Computed values

MnCuGa, (11-20) film, about 8 Å thick, with Ag for the outermost Cu by r2SCAN meta-GGA => magnetic moment per atom 1.2 μ_B/atom